Ru7In3 (C2/m) by PBEsol (remark: without LO-TO splitting) -> highest zone-center phonon frequency 245 cm⁻¹
KLiHgAs (R3m) by mBEEF -> volume 26.8 Å³ per atom